DFT results

| Compound | Space group | Case | Method | Remark | Calculated band gap [eV] | experimental value |
|---|---|---|---|---|---|---|
| F2O6P2Zr | P-3m1, #164 | (0001)-plane biaxial strain: +1% | B3LYP | - | 6.19 | - |
| GaN2SiTi4 | P-6m2, #187 | - | HSE06 | - | 0.00 | - |
| ordered NaVBr2.5Cl0.5 | Amm2, #38 | - | HISS | not the ground state | 3.84 | - |
| Al2GeZr | I4/mmm, #139 | - | HSEsol | - | 0.00 | - |
| CuLaPdZn | R3m, #160 | (11-20)-plane biaxial strain: -3.6% | LDA | - | 0.00 | - |
| InS | R-3m, #166 | shear strain of +4.5% between the [11-20] and [0001] directions | r2SCAN+D3(BJ) | - | 1.16 | unstrained InS (β, orthorhombic, Pnnm): band gap = 2.07 eV (indirect) |
| Mo2O8Zr | C2/m, #12 | - | HSE06+D3(BJ) | - | 4.70 | - |
| Ca2Al2Se5 | P-3m1 | - | rVV10 | - | 0.54 | - |
| ordered InGa0.5Al0.5O3 | P-6m2, #187 | (0001)-plane biaxial strain: +1.6% | PBE0 | - | 4.05 | - |
| Na2H6PtO6 | P-3 | - | DSH | - | 7.06 | - |
| AuCoNa2O4 | Cm, #8 | (100)-plane biaxial strain: +0.75% | PBEsol | doubtful: it relaxed to a cell whose proportions differ from the given one's by over 8% | 0.52 | - |
| SSeTeZn3 | Cm, #8 | - | AM05 | - | 1.08 | - |
| MgCd2Ir2Ag | I4mm | - | HSE06 | - | 0.00 | - |
| Ca3MgN | Pm-3m | on the lattice of Sr3MgN | HSE12+SOC | - | 0.00 | - |
| thortveitite-type Cd2O7V2 | - | - | evGW0@r2SCAN | - | 4.88 | - |
| AgTi3 | Pm-3n, #223 | (001)-plane biaxial strain: -3% | r2SCAN+SOC | - | 0.00 | - |